DFT results

At the hybrid DFT (HSE06) level, W$_{Al}$ in non-crystalline La$_{20}$Al$_{20}$O$_{60}$ (arithmetic mean over sites) (remark: this method failed its lab check; a learned potential made the glass) shows an effective correlation energy U (charge +2) of 0.71 eV, an effective correlation energy U (charge +1) of 0.30 eV and an effective correlation energy U (charge 0) of 0.66 eV. At the r²SCAN+rVV10 level, a-SiBOxNy (Si:B = 59:41, O:N = 75:25) (remark: a learned potential made the glass) shows a density of 2.292 g/cm³, a Young's modulus of 77.737 GPa, a mean coordination of the cations of 3.573, a mean bond length of 1.569 Å and a formation energy of -2.267 eV/atom.